DFT results

Q: What does r2SCAN-D4/SMD//B3LYP-D4 give for the aqueous cleavage of the Si-N bond of SiF3-NHSiH3 (a cluster model of silicon nitride) by acid hydrolysis with H3O⁺ (2 further explicit waters, etchant at 1 mol/L, associative path) (remark: this method missed its lab check; the change with temperature is unreliable; ωB97M-V's Si-N barriers are far below those from measured etch rates)?
A: The log10 of the reaction rate per bond in 1/s from the Eyring equation at 80 °C with 1 M etchant is 3.9 and the log10 of the reaction rate per bond in 1/s from the Eyring equation at 160 °C with 1 M etchant is 4.1.

Q: What does LC-ωPBE-D3(BJ)/SMD//B3LYP-D4 give for Si-Si bond oxidation by H2O2 in water (silicon cluster model Si(SiH3)F2-SiH3) (1 further explicit water, etchant at 1 mol/L, multistep oxidation) (remark: this method missed its lab check; the change with temperature is unreliable)?
A: The log10 of the reaction rate per bond in 1/s from the Eyring equation at 80 °C with 1 M etchant is -3.9.

Task: estimate the r2SCAN-D4/SMD//B3LYP-D4 result for the aqueous cleavage of the Si-N bond of Si(OH)3-NHSiH3 (a cluster model of silicon nitride) by acid hydrolysis with H3O⁺ (4 further explicit waters, etchant at 1 mol/L, associative path) (remark: this method missed its lab check; the change with temperature is unreliable; ωB97M-V's Si-N barriers are far below those from measured etch rates).
Answer: log10 of the reaction rate per bond in 1/s from the Eyring equation at 80 °C with 1 M etchant 6.4 and log10 of the reaction rate per bond in 1/s from the Eyring equation at 160 °C with 1 M etchant 5.7

Q: What does ωB97M-V/C-PCM//B3LYP-D4 give for the aqueous cleavage of the Si-O bond of Si(OH)3-OAl(OH)2(H2O) (a cluster model of a silicate of Al) by H3PO4 (3 further explicit waters, etchant at 1 mol/L, associative path) (remark: this method missed its lab check; the change with temperature is unreliable; the metal has fewer neighbors than in many solids, so may react far more easily than its film; the metal may hold too few waters; forms with a further bridge, which can be much lower, were left out)?
A: The log10 of the reaction rate per bond in 1/s from the Eyring equation at 80 °C with 1 M etchant is 5.5 and the log10 of the reaction rate per bond in 1/s from the Eyring equation at 160 °C with 1 M etchant is 4.5.

Task: estimate the ωB97M-V/C-PCM//B3LYP-D4 result for scission of the In-O linkage in In(OH)2(H2O)-OZn(OH)(H2O)2, a cluster model for an oxide containing In, Ga, Zn or Sn such as IGZO or ITO, by HF in water (3 further explicit waters, etchant at 1 mol/L, a path on which the metal first binds the new group) (remark: this method missed its lab check; the change with temperature is unreliable; the metal has fewer neighbors than in many solids, so may react far more easily than its film; the metal may hold too few waters; ωB97M-V's barriers on metals are below measured ones; forms with a further bridge, which can be much lower, were left out).
Answer: log10 of the reaction rate per bond in 1/s from the Eyring equation at 80 °C with 1 M etchant 8.8

Q: What does r2SCAN-D4/SMD//B3LYP-D4 give for the wet-etch step in which aqueous HF2⁻ breaks the Sc-N bond of the ScN cluster model Sc(OH)F(H2O)-NHSc(OH)2(H2O) (3 further explicit waters, etchant at 1 mol/L, a path on which the metal first binds the new group) (remark: this method missed its lab check; the change with temperature is unreliable; the metal has fewer neighbors than in many solids, so may react far more easily than its film; the metal may hold too few waters; ωB97M-V's barriers on metals are below measured ones; forms with a further bridge, which can be much lower, were left out)?
A: The log10 of the reaction rate per bond in 1/s from the Eyring equation at 80 °C with 1 M etchant is 7.0.

Task: estimate the LC-ωPBE-D3(BJ)/SMD//B3LYP-D4 result for the aqueous cleavage of the Sn-O bond of Sn(CH3)(OH)2-OSn(OH)2CH3 (a cluster model of a tin-oxo resist) by HF2⁻ with NH4⁺ (3 further explicit waters, etchant at 1 mol/L, its parts already together, a path on which the metal first binds the new group) (remark: this method missed its lab check; the change with temperature is unreliable; the metal has fewer neighbors than in many solids, so may react far more easily than its film; the metal may hold too few waters; ωB97M-V's barriers on metals are below measured ones; forms with a further bridge, which can be much lower, were left out).
Answer: decadic logarithm of the Eyring–Polanyi rate per bond in s⁻¹ at 80 °C with the pre-formed etchant complex at 1 mol dm⁻³ 7.8

Task: estimate the LC-ωPBE-D3(BJ)/SMD//B3LYP-D4 result for H3O⁺-mediated Sc–O bond hydrolysis in ScCl2(H2O)–OSc(OH)2(H2O) (Sc2O3 cluster model) in aqueous solution (3 further explicit waters, etchant at 1 mol/L, hydrolysis) (remark: this method missed its lab check; the change with temperature is unreliable; the metal has fewer neighbors than in many solids, so may react far more easily than its film; the metal may hold too few waters; ωB97M-V's barriers on metals are below measured ones; forms with a further bridge, which can be much lower, were left out).
Answer: log10 of the reaction rate per bond in 1/s from the Eyring equation at 80 °C with 1 M etchant 4.3 and log10 of the reaction rate per bond in 1/s from the Eyring equation at 160 °C with 1 M etchant 5.7

Task: estimate the LC-ωPBE-D3(BJ)/SMD//B3LYP-D4 result for the OH⁻-driven aqueous cleavage of the Si-N bond in the Si-rich SiN_x model cluster Si(SiH3)3-NHSiH3 (3 further explicit waters, etchant at 1 mol/L, associative path) (remark: this method missed its lab check; the change with temperature is unreliable; ωB97M-V's Si-N barriers are far below those from measured etch rates).
Answer: log10 of the reaction rate per bond in 1/s from the Eyring equation at 80 °C with 1 M etchant 1.5

Q: What does PBE0-D3(BJ)/SMD//B3LYP-D4 give for the cleavage of the Si-N bond in SiF3-N(SiH3)2 (a Si3N4 model cluster) by aqueous F⁻ (1 further explicit water, etchant at 1 mol/L, associative path) (remark: this method missed its lab check; the change with temperature is unreliable; with so few waters the barrier may be far off; ωB97M-V's Si-N barriers are far below those from measured etch rates)?
A: The log10 of the reaction rate per bond in 1/s from the Eyring equation at 80 °C with 1 M etchant is 2.2.

Q: What does LC-ωPBE-D3(BJ)/SMD//B3LYP-D4 give for the cleavage by aqueous H3PO4 of the Ta–N bond in a TaO(OH)2-NHTaO(OH)2 cluster modeling the oxidized surface of tantalum nitride (3 further explicit waters, etchant at 1 mol/L, a path on which the metal first binds the new group) (remark: this method missed its lab check; the change with temperature is unreliable; another path, with a much lower barrier, may be taken instead; rough, as its top isn't a saddle; the metal has fewer neighbors than in many solids, so may react far more easily than its film; the metal may hold too few waters; ωB97M-V's barriers on metals are below measured ones; forms with a further bridge, which can be much lower, were left out)?
A: The log10 of the reaction rate per bond in 1/s from the Eyring equation at 80 °C with 1 M etchant is 5.7 and the log10 of the reaction rate per bond in 1/s from the Eyring equation at 160 °C with 1 M etchant is 7.2.

Task: estimate the LC-ωPBE-D3(BJ)/SMD//B3LYP-D4 result for aqueous-phase Si–Cl bond breaking induced by the OH⁻ ion in Si(SiH3)3–Cl (model cluster for halogen-etched silicon) (1 further explicit water, etchant at 1 mol/L, direct path with no adduct) (remark: this method missed its lab check; the change with temperature is unreliable; rough, as its top isn't a saddle; with so few waters the barrier may be far off).
Answer: log10 of the reaction rate per bond in 1/s from the Eyring equation at 80 °C with 1 M etchant 6.9